Relaxed structures from a DFT study of the ligand transfer F* + SiBr4 → Br* + SiFBr3, which hands Br to a top Sc atom (originally bonded to 5 F) on ScF3(100) at its fivefold site

They can include metastable forms and reference structures, such as a clean host or a free molecule. Learned potentials proposed many of the starting structures, and made any amorphous part.

A slab (Br4F90Sc30Si), relaxed in r2SCAN+rVV10 with the first 35 atoms held:
125
Lattice="12.7155 0 0 0 12.7155 0 0 0 30" pbc="T T F"
F 8.837 1.39 6.002
F 1.21 3.934 6.002
F 6.298 6.477 6
F 11.379 9.02 6.001
F 3.749 11.561 6.002
Sc 8.912 1.263 7.825
Sc 1.282 3.806 7.824
Sc 6.368 6.349 7.822
Sc 11.455 8.892 7.823
Sc 3.825 11.435 7.824
F 10.866 0.598 7.906
F 0.639 1.844 7.917
F 3.237 3.141 7.907
F 5.725 4.387 7.915
F 8.323 5.684 7.906
F 10.812 6.931 7.918
F 0.694 8.227 7.902
F 3.183 9.474 7.919
F 5.78 10.771 7.904
F 8.268 12.017 7.918
F 4.487 0.663 8.087
F 6.963 1.904 8.101
F 9.573 3.205 8.089
F 12.049 4.447 8.099
F 1.943 5.748 8.091
F 4.419 6.989 8.096
F 7.029 8.292 8.088
F 9.506 9.533 8.1
F 12.117 10.835 8.087
F 1.877 12.076 8.102
Sc 0.005 0.001 8.293
Sc 5.091 2.544 8.293
Sc 10.177 5.087 8.293
Sc 2.548 7.63 8.292
Sc 7.634 10.173 8.293
F 8.993 1.151 10.002
F 1.364 3.68 9.969
F 6.43 6.224 9.968
F 11.523 8.785 9.969
F 3.9 11.311 9.971
F 12.617 0.146 10.207
F 4.985 2.696 10.204
F 10.078 5.217 10.206
F 2.477 7.774 10.207
F 7.556 10.318 10.207
F 6.983 1.885 11.938
Sc 1.281 3.806 11.919
F 12.073 4.429 11.937
Sc 6.371 6.346 11.92
Sc 11.454 8.891 11.922
Sc 3.821 11.434 11.922
F 1.9 12.054 11.941
F 4.439 0.639 11.988
Sc 8.906 1.26 11.971
F 9.539 3.179 12.036
F 1.912 5.724 11.976
F 4.45 6.974 11.99
F 6.99 8.266 11.961
F 9.533 9.513 11.995
F 12.073 10.813 12.001
F 0.665 1.901 12.2
F 5.743 4.446 12.206
F 8.272 5.727 12.212
F 10.837 6.987 12.175
F 0.645 8.274 12.205
F 3.205 9.529 12.215
F 5.723 10.817 12.218
F 8.293 12.062 12.222
F 10.816 0.642 12.271
Sc 5.098 2.532 12.259
F 3.181 3.187 12.251
Sc 10.186 5.076 12.267
Sc 2.554 7.617 12.268
Sc 7.634 10.158 12.268
Sc 0.011 12.707 12.263
F 8.74 1.416 14.027
F 1.113 3.998 13.969
F 6.303 6.519 13.984
F 11.382 9.015 13.986
F 3.713 11.596 13.988
F 5.244 2.383 14.205
F 10.278 5.017 14.222
F 2.61 7.472 14.224
F 7.657 9.982 14.219
F 0.182 12.561 14.211
F 3.16 3.167 15.832
F 10.799 0.609 15.905
Sc 1.284 3.812 15.872
Sc 6.372 6.358 15.895
Sc 11.451 8.893 15.9
Sc 3.806 11.44 15.9
Sc 8.897 1.257 15.973
F 8.254 12.081 15.992
F 0.698 1.929 16.124
F 5.782 4.47 16.084
F 8.241 5.726 16.123
F 10.838 7.024 16.145
F 0.603 8.232 16.103
F 3.191 9.555 16.065
F 9.543 3.132 16.201
F 5.664 10.782 16.156
F 4.46 0.566 16.263
Sc 5.077 2.539 16.321
F 12.148 4.408 16.291
F 1.934 5.633 16.321
F 4.513 6.944 16.284
F 6.99 8.195 16.321
F 9.597 9.506 16.254
F 12.105 10.733 16.267
Sc 0.006 12.705 16.329
F 7.032 1.872 16.408
Sc 10.193 5.067 16.368
Sc 2.556 7.606 16.367
Sc 7.636 10.16 16.357
F 1.973 12.044 16.379
F 12.484 0.137 18.146
F 4.654 2.793 18.092
F 10.131 5.162 18.199
F 2.511 7.782 18.189
F 7.657 10.31 18.185
Br 9.546 0.835 18.781
Br 7.467 3.635 19.549
Br 6.08 0.266 19.562
Si 7.795 1.531 20.006
Br 8.398 1.29 22.09

A slab (Br4F90Sc30Si), relaxed in r2SCAN+rVV10 with the first 35 atoms held:
125
Lattice="12.7155 0 0 0 12.7155 0 0 0 30" pbc="T T F"
F 8.837 1.39 6.002
F 1.21 3.934 6.002
F 6.298 6.477 6
F 11.379 9.02 6.001
F 3.749 11.561 6.002
Sc 8.912 1.263 7.825
Sc 1.282 3.806 7.824
Sc 6.368 6.349 7.822
Sc 11.455 8.892 7.823
Sc 3.825 11.435 7.824
F 10.866 0.598 7.906
F 0.639 1.844 7.917
F 3.237 3.141 7.907
F 5.725 4.387 7.915
F 8.323 5.684 7.906
F 10.812 6.931 7.918
F 0.694 8.227 7.902
F 3.183 9.474 7.919
F 5.78 10.771 7.904
F 8.268 12.017 7.918
F 4.487 0.663 8.087
F 6.963 1.904 8.101
F 9.573 3.205 8.089
F 12.049 4.447 8.099
F 1.943 5.748 8.091
F 4.419 6.989 8.096
F 7.029 8.292 8.088
F 9.506 9.533 8.1
F 12.117 10.835 8.087
F 1.877 12.076 8.102
Sc 0.005 0.001 8.293
Sc 5.091 2.544 8.293
Sc 10.177 5.087 8.293
Sc 2.548 7.63 8.292
Sc 7.634 10.173 8.293
F 8.924 1.178 10.002
F 1.314 3.699 9.971
F 6.425 6.221 9.972
F 11.526 8.78 9.97
F 3.868 11.318 9.967
F 12.698 0.13 10.207
F 5.073 2.686 10.208
F 10.099 5.211 10.211
F 2.461 7.771 10.208
F 7.57 10.316 10.205
Sc 1.267 3.809 11.924
Sc 6.357 6.349 11.924
Sc 11.45 8.894 11.922
Sc 3.825 11.435 11.919
F 4.412 0.653 11.955
Sc 8.906 1.261 11.975
F 9.481 3.201 12.041
F 12.053 4.394 12.018
F 1.851 5.743 12.005
F 4.424 6.936 11.977
F 6.954 8.275 11.966
F 9.521 9.486 11.98
F 12.052 10.819 11.99
F 10.832 0.675 12.111
F 6.973 1.855 12.13
F 3.186 3.232 12.123
F 1.897 12.03 12.059
F 0.692 1.892 12.219
F 5.774 4.435 12.23
F 8.27 5.768 12.219
F 10.86 6.98 12.183
F 0.645 8.306 12.227
F 3.228 9.523 12.199
F 5.738 10.839 12.172
F 8.311 12.057 12.221
Sc 5.077 2.537 12.264
Sc 10.169 5.082 12.277
Sc 2.545 7.623 12.27
Sc 7.635 10.157 12.267
Sc 0.001 12.708 12.269
F 9.006 1.334 14.036
F 1.249 3.939 13.995
F 6.265 6.535 13.987
F 11.346 9.042 13.988
F 3.839 11.579 13.975
F 4.93 2.435 14.212
F 10.255 5.025 14.235
F 2.63 7.517 14.227
F 7.675 9.982 14.218
F 12.644 12.603 14.226
Sc 1.253 3.817 15.912
Sc 6.34 6.365 15.898
Sc 11.435 8.904 15.901
Sc 3.818 11.445 15.888
Sc 8.89 1.261 15.987
F 6.982 1.876 15.973
F 8.29 12.072 16.006
F 0.619 1.94 16.063
F 5.702 4.486 16.057
F 8.207 5.719 16.107
F 0.599 8.278 16.068
F 3.213 9.568 16.143
F 5.686 10.805 16.105
F 1.936 12.027 16.064
F 9.523 3.141 16.215
F 10.842 7.026 16.154
F 4.411 0.571 16.334
F 10.762 0.627 16.339
Sc 5.069 2.534 16.331
F 3.099 3.172 16.274
F 12.126 4.42 16.328
F 1.89 5.668 16.257
F 4.492 6.961 16.32
F 6.976 8.198 16.317
F 9.581 9.483 16.304
F 12.052 10.742 16.33
Sc 10.16 5.08 16.377
Sc 2.538 7.626 16.371
Sc 7.631 10.162 16.361
Sc 0.005 12.701 16.362
F 0.328 0.052 18.166
F 5.279 2.612 18.156
F 10.071 5.184 18.206
F 2.418 7.728 18.196
F 7.571 10.343 18.186
Br 8.078 1.338 18.787
Br 11.369 2.363 19.686
Br 10.47 11.542 19.692
Si 9.84 0.869 20.097
Br 9.124 1.054 22.152

A slab (Br4F90Sc30Si), relaxed in r2SCAN+rVV10 with the first 35 atoms held:
125
Lattice="12.7155 0 0 0 12.7155 0 0 0 30" pbc="T T F"
F 8.837 1.39 6.002
F 1.21 3.934 6.002
F 6.298 6.477 6
F 11.379 9.02 6.001
F 3.749 11.561 6.002
Sc 8.912 1.263 7.825
Sc 1.282 3.806 7.824
Sc 6.368 6.349 7.822
Sc 11.455 8.892 7.823
Sc 3.825 11.435 7.824
F 10.866 0.598 7.906
F 0.639 1.844 7.917
F 3.237 3.141 7.907
F 5.725 4.387 7.915
F 8.323 5.684 7.906
F 10.812 6.931 7.918
F 0.694 8.227 7.902
F 3.183 9.474 7.919
F 5.78 10.771 7.904
F 8.268 12.017 7.918
F 4.487 0.663 8.087
F 6.963 1.904 8.101
F 9.573 3.205 8.089
F 12.049 4.447 8.099
F 1.943 5.748 8.091
F 4.419 6.989 8.096
F 7.029 8.292 8.088
F 9.506 9.533 8.1
F 12.117 10.835 8.087
F 1.877 12.076 8.102
Sc 0.005 0.001 8.293
Sc 5.091 2.544 8.293
Sc 10.177 5.087 8.293
Sc 2.548 7.63 8.292
Sc 7.634 10.173 8.293
F 8.99 1.213 10.004
F 1.341 3.696 9.971
F 6.449 6.263 9.968
F 11.541 8.808 9.97
F 3.908 11.32 9.969
F 12.628 0.134 10.208
F 5.016 2.653 10.207
F 10.078 5.164 10.211
F 2.454 7.775 10.207
F 7.52 10.251 10.207
Sc 1.284 3.812 11.924
Sc 6.365 6.349 11.921
Sc 11.457 8.9 11.923
Sc 3.828 11.439 11.92
F 1.912 12.075 11.942
F 4.468 0.635 12.011
Sc 8.915 1.263 11.976
F 6.999 1.909 12.029
F 12.078 4.436 11.995
F 1.913 5.731 11.994
F 4.451 6.995 11.957
F 9.537 9.524 11.974
F 12.088 10.812 12.033
F 5.735 4.445 12.138
F 10.832 6.996 12.103
F 7.003 8.261 12.091
F 8.283 12.069 12.086
F 10.826 0.644 12.238
F 0.659 1.911 12.204
F 3.183 3.183 12.192
F 9.546 3.182 12.153
F 8.268 5.729 12.214
F 0.641 8.275 12.237
F 3.194 9.54 12.197
F 5.723 10.805 12.234
Sc 5.097 2.537 12.273
Sc 10.185 5.092 12.27
Sc 2.556 7.626 12.268
Sc 7.643 10.172 12.268
Sc 0.02 12.713 12.27
F 8.777 1.206 14.04
F 1.224 3.965 13.989
F 6.213 6.377 13.98
F 11.322 8.973 13.997
F 3.7 11.596 13.981
F 5.114 2.469 14.231
F 10.314 5.181 14.222
F 2.66 7.503 14.223
F 7.772 10.197 14.223
F 0.154 12.567 14.219
Sc 1.284 3.828 15.902
Sc 6.356 6.362 15.891
Sc 11.45 8.91 15.913
Sc 3.817 11.458 15.891
F 10.809 0.608 15.985
Sc 8.923 1.272 15.989
F 9.566 3.17 15.966
F 7.002 8.227 16.015
F 0.613 8.266 16.036
F 0.674 1.946 16.081
F 8.237 5.757 16.129
F 3.236 9.57 16.105
F 5.702 10.855 16.068
F 7.043 1.897 16.231
F 3.146 3.188 16.155
F 5.754 4.488 16.164
F 4.438 0.587 16.277
F 12.152 4.446 16.286
Sc 10.186 5.093 16.342
F 1.928 5.671 16.278
F 4.523 6.981 16.347
F 10.845 7.058 16.315
F 9.602 9.533 16.304
F 12.101 10.741 16.306
F 1.971 12.038 16.329
Sc 0.018 0.001 16.352
Sc 5.103 2.541 16.383
Sc 2.561 7.634 16.364
Sc 7.632 10.166 16.355
F 8.304 12.115 16.364
F 12.635 0.187 18.174
F 5.058 2.609 18.215
F 10.053 4.917 18.168
F 2.418 7.785 18.183
F 7.375 9.899 18.153
Br 9.435 1.93 18.792
Br 9.998 11.178 19.569
Br 6.666 12.636 19.775
Si 8.801 0.208 20.086
Br 9.2 0.821 22.143

A slab (BrF89Sc30), relaxed in r2SCAN+rVV10 with the first 35 atoms held:
120
Lattice="12.7155 0 0 0 12.7155 0 0 0 30" pbc="T T F"
F 8.837 1.39 6.002
F 1.21 3.934 6.002
F 6.298 6.477 6
F 11.379 9.02 6.001
F 3.749 11.561 6.002
Sc 8.912 1.263 7.825
Sc 1.282 3.806 7.824
Sc 6.368 6.349 7.822
Sc 11.455 8.892 7.823
Sc 3.825 11.435 7.824
F 10.866 0.598 7.906
F 0.639 1.844 7.917
F 3.237 3.141 7.907
F 5.725 4.387 7.915
F 8.323 5.684 7.906
F 10.812 6.931 7.918
F 0.694 8.227 7.902
F 3.183 9.474 7.919
F 5.78 10.771 7.904
F 8.268 12.017 7.918
F 4.487 0.663 8.087
F 6.963 1.904 8.101
F 9.573 3.205 8.089
F 12.049 4.447 8.099
F 1.943 5.748 8.091
F 4.419 6.989 8.096
F 7.029 8.292 8.088
F 9.506 9.533 8.1
F 12.117 10.835 8.087
F 1.877 12.076 8.102
Sc 0.005 0.001 8.293
Sc 5.091 2.544 8.293
Sc 10.177 5.087 8.293
Sc 2.548 7.63 8.292
Sc 7.634 10.173 8.293
F 8.953 1.14 9.994
F 1.323 3.701 9.975
F 6.414 6.201 9.975
F 11.519 8.771 9.976
F 3.904 11.32 9.978
F 12.652 0.125 10.207
F 5.043 2.699 10.207
F 10.113 5.254 10.206
F 2.47 7.767 10.209
F 7.547 10.368 10.197
F 6.992 8.278 11.838
F 9.541 3.19 11.915
Sc 1.275 3.804 11.93
Sc 6.369 6.362 11.926
Sc 11.452 8.881 11.929
Sc 3.826 11.443 11.93
F 4.455 0.645 11.994
Sc 8.911 1.265 11.97
F 6.983 1.89 12.04
F 12.077 4.44 12.023
F 1.904 5.727 12.012
F 4.449 6.981 12.001
F 9.533 9.527 11.976
F 12.089 10.793 12.007
F 1.912 12.065 11.981
F 3.18 3.188 12.15
F 10.817 0.616 12.199
F 0.651 1.9 12.203
F 5.743 4.467 12.249
F 8.264 5.735 12.215
F 10.823 6.982 12.212
F 0.637 8.264 12.227
F 3.2 9.538 12.202
Sc 7.634 10.158 12.219
F 5.729 10.813 12.235
F 8.28 12.061 12.226
Sc 5.093 2.549 12.265
Sc 10.171 5.066 12.268
Sc 2.553 7.623 12.271
Sc 0.009 12.699 12.27
F 8.927 1.542 13.99
F 1.245 3.921 14.002
F 6.343 6.652 14.001
F 11.328 9.007 13.997
F 3.759 11.594 14.003
F 5.031 2.474 14.216
F 10.2 4.921 14.225
F 2.64 7.518 14.226
F 7.592 9.697 14.156
F 0.114 12.547 14.217
F 8.24 11.985 15.099
Sc 8.839 1.087 15.914
Sc 1.266 3.794 15.92
Sc 6.394 6.471 15.916
Sc 11.427 8.832 15.906
Sc 3.812 11.48 15.918
F 10.75 0.505 15.999
F 0.591 8.221 16.049
F 6.991 1.821 16.077
F 0.648 1.907 16.099
F 5.757 4.578 16.054
F 8.23 5.763 16.122
F 10.806 6.964 16.135
F 3.232 9.584 16.114
Sc 7.692 10.311 16.085
F 5.724 10.822 16.125
F 3.132 3.18 16.208
F 4.44 0.604 16.303
Sc 5.118 2.592 16.344
F 9.49 2.985 16.305
F 12.118 4.381 16.277
F 1.908 5.657 16.271
F 4.533 7.033 16.316
F 9.548 9.506 16.251
F 12.074 10.674 16.289
F 1.957 12.031 16.299
Sc 10.133 4.953 16.367
Sc 2.55 7.626 16.361
F 7.023 8.348 16.438
Sc 12.689 12.665 16.355
Br 8.234 12.053 18.033
F 12.607 0.084 18.175
F 5.206 2.719 18.165
F 10.086 5.127 18.185
F 2.433 7.789 18.179

A slab (Br4F90Sc30Si), relaxed in r2SCAN+rVV10 with the first 35 atoms held:
125
Lattice="12.7155 0 0 0 12.7155 0 0 0 30" pbc="T T F"
F 8.837 1.39 6.002
F 1.21 3.934 6.002
F 6.298 6.477 6
F 11.379 9.02 6.001
F 3.749 11.561 6.002
Sc 8.912 1.263 7.825
Sc 1.282 3.806 7.824
Sc 6.368 6.349 7.822
Sc 11.455 8.892 7.823
Sc 3.825 11.435 7.824
F 10.866 0.598 7.906
F 0.639 1.844 7.917
F 3.237 3.141 7.907
F 5.725 4.387 7.915
F 8.323 5.684 7.906
F 10.812 6.931 7.918
F 0.694 8.227 7.902
F 3.183 9.474 7.919
F 5.78 10.771 7.904
F 8.268 12.017 7.918
F 4.487 0.663 8.087
F 6.963 1.904 8.101
F 9.573 3.205 8.089
F 12.049 4.447 8.099
F 1.943 5.748 8.091
F 4.419 6.989 8.096
F 7.029 8.292 8.088
F 9.506 9.533 8.1
F 12.117 10.835 8.087
F 1.877 12.076 8.102
Sc 0.005 0.001 8.293
Sc 5.091 2.544 8.293
Sc 10.177 5.087 8.293
Sc 2.548 7.63 8.292
Sc 7.634 10.173 8.293
F 8.954 1.139 9.994
F 1.335 3.698 9.973
F 6.407 6.204 9.989
F 11.506 8.775 9.971
F 3.897 11.313 9.975
F 12.653 0.127 10.208
F 5.036 2.712 10.206
F 10.108 5.254 10.204
F 2.489 7.766 10.209
F 7.558 10.369 10.198
F 6.957 8.29 11.836
F 9.505 3.198 11.92
Sc 1.272 3.805 11.927
Sc 11.448 8.88 11.923
Sc 3.822 11.444 11.926
F 4.412 0.656 11.962
Sc 8.905 1.263 11.969
F 6.967 1.854 12.03
F 12.064 4.405 11.987
F 1.869 5.738 12.015
Sc 6.369 6.36 11.951
F 4.432 6.944 12.034
F 9.52 9.493 12.002
F 12.046 10.807 12.005
F 1.895 12.027 11.988
F 10.824 0.653 12.202
F 0.684 1.887 12.203
F 3.186 3.224 12.169
F 8.279 5.76 12.224
F 10.853 6.971 12.208
F 0.647 8.3 12.182
F 3.232 9.53 12.211
Sc 7.627 10.156 12.221
F 5.735 10.85 12.227
F 8.309 12.049 12.228
Sc 5.088 2.546 12.258
F 5.772 4.449 12.269
Sc 10.173 5.063 12.265
Sc 2.549 7.625 12.27
Sc 0.003 12.699 12.268
F 8.907 1.539 13.991
F 1.202 3.932 13.999
F 6.36 6.662 14.007
F 11.379 8.985 13.996
F 3.765 11.615 14.003
F 5.014 2.39 14.207
F 10.265 4.903 14.22
F 2.555 7.559 14.229
F 7.567 9.71 14.16
F 0.101 12.543 14.216
F 8.217 11.987 15.111
Sc 8.829 1.084 15.914
Sc 1.25 3.8 15.915
F 5.735 4.54 15.909
Sc 6.392 6.442 15.944
Sc 11.427 8.834 15.905
Sc 3.805 11.49 15.915
F 10.741 0.504 16.001
F 8.251 5.737 15.997
F 6.977 1.81 16.101
F 0.63 1.913 16.09
F 0.583 8.231 16.15
Sc 7.679 10.301 16.092
F 5.715 10.837 16.126
F 3.114 3.166 16.186
F 4.509 7.044 16.19
F 10.803 6.968 16.156
F 9.551 9.522 16.21
F 3.216 9.603 16.16
Sc 5.103 2.593 16.314
F 9.485 2.981 16.301
F 12.114 4.385 16.334
F 1.902 5.658 16.26
F 12.066 10.679 16.297
F 1.949 12.043 16.285
Sc 12.679 12.669 16.349
F 4.427 0.605 16.373
Sc 10.122 4.952 16.354
Sc 2.553 7.627 16.362
F 7.031 8.339 16.42
Br 8.257 12.052 18.041
F 5.221 2.903 18.125
F 12.627 0.093 18.174
F 9.975 5.133 18.174
F 2.542 7.706 18.196
Br 6.31 5.787 18.804
Br 5.444 9.258 19.335
Br 8.913 8.242 19.387
Si 6.86 7.681 19.824
F 6.741 7.358 21.356

A slab (Br4F90Sc30Si), relaxed in r2SCAN+rVV10 with the first 35 atoms held:
125
Lattice="12.7155 0 0 0 12.7155 0 0 0 30" pbc="T T F"
F 8.837 1.39 6.002
F 1.21 3.934 6.002
F 6.298 6.477 6
F 11.379 9.02 6.001
F 3.749 11.561 6.002
Sc 8.912 1.263 7.825
Sc 1.282 3.806 7.824
Sc 6.368 6.349 7.822
Sc 11.455 8.892 7.823
Sc 3.825 11.435 7.824
F 10.866 0.598 7.906
F 0.639 1.844 7.917
F 3.237 3.141 7.907
F 5.725 4.387 7.915
F 8.323 5.684 7.906
F 10.812 6.931 7.918
F 0.694 8.227 7.902
F 3.183 9.474 7.919
F 5.78 10.771 7.904
F 8.268 12.017 7.918
F 4.487 0.663 8.087
F 6.963 1.904 8.101
F 9.573 3.205 8.089
F 12.049 4.447 8.099
F 1.943 5.748 8.091
F 4.419 6.989 8.096
F 7.029 8.292 8.088
F 9.506 9.533 8.1
F 12.117 10.835 8.087
F 1.877 12.076 8.102
Sc 0.005 0.001 8.293
Sc 5.091 2.544 8.293
Sc 10.177 5.087 8.293
Sc 2.548 7.63 8.292
Sc 7.634 10.173 8.293
F 8.956 1.136 9.991
F 1.343 3.692 9.972
F 6.415 6.199 9.986
F 11.502 8.776 9.976
F 3.891 11.315 9.977
F 12.656 0.127 10.208
F 5.029 2.714 10.205
F 10.097 5.262 10.203
F 2.484 7.77 10.208
F 7.571 10.369 10.197
F 7.002 8.278 11.829
F 9.541 3.188 11.911
Sc 1.275 3.806 11.926
Sc 6.374 6.361 11.948
Sc 11.454 8.879 11.93
Sc 3.825 11.445 11.929
F 4.445 0.647 11.964
Sc 8.908 1.264 11.966
F 6.979 1.887 12.018
F 12.078 4.44 11.963
F 1.908 5.726 12.012
F 4.448 6.98 12.011
F 9.536 9.525 12.025
F 12.082 10.797 12.002
F 1.91 12.062 11.999
F 10.815 0.621 12.205
F 0.653 1.9 12.207
F 3.177 3.192 12.183
F 8.271 5.725 12.242
F 10.823 6.982 12.215
F 0.642 8.265 12.186
F 3.203 9.541 12.217
Sc 7.631 10.157 12.219
F 5.729 10.818 12.208
F 8.282 12.06 12.229
Sc 5.091 2.547 12.258
F 5.744 4.461 12.267
Sc 10.178 5.062 12.26
Sc 2.556 7.624 12.269
Sc 0.005 12.699 12.269
F 8.901 1.547 13.986
F 1.183 3.946 13.998
F 6.338 6.68 13.998
F 11.403 8.988 14.004
F 3.795 11.614 14.01
F 5.035 2.389 14.207
F 10.307 4.877 14.212
F 2.581 7.543 14.228
F 7.538 9.722 14.159
F 0.107 12.538 14.216
F 8.197 11.999 15.107
Sc 8.833 1.089 15.909
Sc 1.25 3.803 15.912
F 5.757 4.54 15.899
F 8.281 5.765 15.907
Sc 6.406 6.446 15.932
Sc 11.431 8.833 15.915
Sc 3.812 11.491 15.925
F 10.749 0.516 15.98
F 6.982 1.811 16.126
F 0.642 1.911 16.079
F 10.834 6.953 16.137
F 0.596 8.242 16.144
F 3.233 9.596 16.135
Sc 7.681 10.306 16.088
F 3.119 3.18 16.165
F 4.519 7.013 16.226
F 9.548 9.522 16.169
F 5.72 10.848 16.187
Sc 5.107 2.6 16.313
F 9.486 2.989 16.291
Sc 10.128 4.957 16.332
F 1.893 5.662 16.268
F 12.061 10.682 16.31
F 1.951 12.034 16.289
Sc 12.682 12.67 16.346
F 4.422 0.615 16.371
F 12.114 4.376 16.366
Sc 2.564 7.627 16.363
F 7.008 8.354 16.415
Br 8.328 12.048 18.035
F 5.202 2.925 18.124
F 12.621 0.118 18.169
F 9.906 5.14 18.157
F 2.546 7.728 18.194
F 8.956 7.787 18.389
Br 6.633 5.726 18.754
Si 7.951 7.346 19.523
Br 6.712 9.083 19.976
Br 9.04 6.633 21.249

A slab (BrF89Sc30), relaxed in r2SCAN+rVV10 with the first 35 atoms held:
120
Lattice="12.7155 0 0 0 12.7155 0 0 0 30" pbc="T T F"
F 8.837 1.39 6.002
F 1.21 3.934 6.002
F 6.298 6.477 6
F 11.379 9.02 6.001
F 3.749 11.561 6.002
Sc 8.912 1.263 7.825
Sc 1.282 3.806 7.824
Sc 6.368 6.349 7.822
Sc 11.455 8.892 7.823
Sc 3.825 11.435 7.824
F 10.866 0.598 7.906
F 0.639 1.844 7.917
F 3.237 3.141 7.907
F 5.725 4.387 7.915
F 8.323 5.684 7.906
F 10.812 6.931 7.918
F 0.694 8.227 7.902
F 3.183 9.474 7.919
F 5.78 10.771 7.904
F 8.268 12.017 7.918
F 4.487 0.663 8.087
F 6.963 1.904 8.101
F 9.573 3.205 8.089
F 12.049 4.447 8.099
F 1.943 5.748 8.091
F 4.419 6.989 8.096
F 7.029 8.292 8.088
F 9.506 9.533 8.1
F 12.117 10.835 8.087
F 1.877 12.076 8.102
Sc 0.005 0.001 8.293
Sc 5.091 2.544 8.293
Sc 10.177 5.087 8.293
Sc 2.548 7.63 8.292
Sc 7.634 10.173 8.293
F 8.955 1.139 9.994
F 1.329 3.699 9.974
F 6.414 6.201 9.974
F 11.516 8.77 9.975
F 3.902 11.321 9.977
F 12.653 0.128 10.207
F 5.037 2.702 10.207
F 10.11 5.256 10.205
F 2.474 7.767 10.209
F 7.552 10.369 10.197
F 6.992 8.278 11.836
F 9.54 3.19 11.916
Sc 1.275 3.805 11.929
Sc 6.37 6.362 11.926
Sc 11.453 8.881 11.929
Sc 3.826 11.444 11.93
F 4.452 0.646 11.994
Sc 8.91 1.266 11.97
F 6.982 1.889 12.03
F 12.076 4.44 12.01
F 1.905 5.728 12.011
F 4.45 6.981 12.006
F 9.533 9.525 11.985
F 12.087 10.795 12
F 1.912 12.064 11.987
F 10.816 0.62 12.203
F 0.651 1.9 12.204
F 3.179 3.19 12.163
F 5.744 4.467 12.25
F 8.266 5.736 12.217
F 10.824 6.983 12.215
F 0.639 8.265 12.219
F 3.201 9.539 12.202
Sc 7.634 10.158 12.219
F 5.73 10.815 12.228
F 8.281 12.061 12.228
Sc 5.093 2.549 12.266
Sc 10.172 5.066 12.268
Sc 2.554 7.624 12.271
Sc 0.007 12.699 12.269
F 8.912 1.543 13.992
F 1.226 3.931 13.997
F 6.347 6.652 13.998
F 11.348 9.008 13.998
F 3.768 11.589 14.005
F 5.053 2.462 14.217
F 10.21 4.915 14.224
F 2.631 7.528 14.227
F 7.582 9.698 14.156
F 0.107 12.54 14.215
F 8.226 11.989 15.101
Sc 8.838 1.086 15.917
Sc 1.264 3.795 15.914
Sc 6.396 6.469 15.914
Sc 11.429 8.832 15.907
Sc 3.812 11.481 15.92
F 10.749 0.505 15.996
F 6.993 1.821 16.117
F 0.648 1.907 16.084
F 5.762 4.575 16.056
F 8.234 5.763 16.111
F 10.81 6.962 16.13
F 0.594 8.229 16.079
F 3.232 9.585 16.132
Sc 7.69 10.308 16.085
F 5.724 10.825 16.138
F 3.132 3.179 16.172
F 9.545 9.497 16.236
F 4.437 0.605 16.306
Sc 5.114 2.593 16.347
F 9.492 2.983 16.304
F 12.118 4.38 16.288
F 1.909 5.657 16.262
F 4.535 7.031 16.302
F 12.066 10.678 16.298
F 1.955 12.03 16.289
Sc 10.134 4.952 16.366
Sc 2.554 7.625 16.365
F 7.021 8.346 16.439
Sc 12.689 12.667 16.351
Br 8.268 12.032 18.036
F 12.63 0.105 18.172
F 5.14 2.739 18.169
F 10.067 5.133 18.183
F 2.47 7.75 18.188
